First-principles data

AsLa8S3Se4 (R-3m), neutral vacant La site (Va_La) (next to 3 S and 3 Se), pure-element reservoirs, 32-atom supercell
functional: HSE06
remark: doubtful: it includes the strain energy of another functional's geometry
formation energy: 2.27 eV

MnGaSn, (001) film, about 12 Å thick, with In for the outermost Sn
functional: HISS
calculated band gap: 0.00 eV

Al2EuGe2 (P-3m1), neutral Al on the Ge site (Al_Ge), pure-element reservoirs, 30-atom supercell
functional: PBEsol
formation energy: 1.33 eV

AgLiO4Sb2 (Pm)
functional: PBEsol
formation energy: -1.25 eV/atom